RbCuC₂ (rubidium copper carbide) (No. 131) by r2SCAN => formation energy from the elements 0.17 eV/atom
Cs₅AuCl₄ (cesium gold chloride) (No. 12) by PBEsol => formation energy from the elements -1.63 eV/atom
Ba2SrScO6 (Fm-3m) by optB88-vdW => formation energy from the elements -2.71 eV/atom
Ti-Ta-Mo-Ir compound TiTaMoIr (No. 216) by WC => formation energy from the elements -0.58 eV/atom
Hf₃Se₂Te₄ (No. 164) by r²SCAN+D3(BJ) => formation energy from the elements -1.16 eV/atom
BaSrTi2O6 (Fm-3m) by SevenNet-l3i5 (machine-learned potential) => formation energy from the elements -3.11 eV/atom
K₄ThS₄ (potassium thorium sulfide) (No. 12) by SCAN (remark: doubtful: it includes the strain energy of another functional's geometry) => formation energy from the elements -1.69 eV/atom
Ge2Cd2STe3 (P4/mmm) by vdW-DF2 => formation energy from the elements -0.24 eV/atom
PbMgSe2 (C2/m) by r2SCAN => formation energy from the elements -1.00 eV/atom
BaPd₂Sb₂ (barium palladium antimonide) (No. 139) by MS2 (remark: doubtful: it includes the strain energy of another functional's geometry) => formation energy from the elements -0.84 eV/atom
Mn-Pt-Co compound Mn₅PtCo₆ (No. 65) by mBEEF (remark: doubtful: it includes the strain energy of another functional's geometry) => formation energy from the elements -0.20 eV/atom
SiSeS (No. 127) by LAK (remark: doubtful: it includes the strain energy of another functional's geometry) => formation energy from the elements 0.54 eV/atom
Al₂In₂P₃Sb (No. 8) by MACE-MPA-0+D3(BJ) (machine-learned potential) => formation energy from the elements -0.27 eV/atom
ScPb₂TaO₆ (scandium lead tantalum oxide) (No. 87) by RPA@r²SCAN (remark: doubtful: it includes the strain energy of another functional's geometry) => formation energy from the elements -2.59 eV/atom
CO₂ (No. 60) by LDA (remark: doubtful: it includes the strain energy of another functional's geometry) => formation energy from the elements -1.40 eV/atom
Zn4Pd6SnPb (C2/m) by HSE06 => formation energy from the elements -0.60 eV/atom